Calculated properties

| Compound | Symmetry | Case | Method | Result |
|---|---|---|---|---|
| Cd<sub>2</sub>ZnS<sub>2</sub>Te (010) surface | Cm | 8.3 Å slab | DFT (PBEsol) | EA 3.95 eV |
| HfZrAsP (11-20) surface | R3m | 3.7 Å slab | N12 | surface energy γ 1.68 J m-2 |
| NaC<sub>4</sub>N<sub>3</sub> | P-1 | - | HSE06 hybrid DFT | calculated largest spacing between adjacent energy levels near the Fermi level 4.869 eV; calculated highest occupied to lowest unoccupied eigenvalue gap 4.869 eV |
| KTlCl<sub>4</sub> (001) surface | I4<sub>1</sub>/a | 15.1 Å slab | HSE06 hybrid DFT | E<sub>vac</sub> − E<sub>VBM</sub> 8.66 eV |
| Cu2BSe3 | Cmc21 | (100) surface, 16.4 Å film | BEEF-vdW | average DOS within approximately ±0.2 eV of the Fermi level 0.640 states/eV per atom |
| AuCu I | - | Ag at the Au position, dopant: Ag, 12.5% | HSE06 hybrid DFT | average DOS within approximately ±0.4 eV of the Fermi level 0.224 states/eV per atom |
| ordered HfSi<sub>0.5</sub>Ge<sub>0.5</sub> | P4/mmm | - | r2SCAN meta-GGA | ρ<sub>calc</sub> 9.792 g cm⁻³; average nearest-neighbor distance ⟨d<sub>NN</sub>⟩ 2.687 Å; mean bond length at the Si site for 6-fold coordination 2.687 Å; mean bond length at the Ge site for 6-fold coordination 2.687 Å |
| Ru<sub>3</sub>RhAl<sub>4</sub> | P4/mmm | - | r2SCAN meta-GGA | atomic volume 13.2 Å3/atom |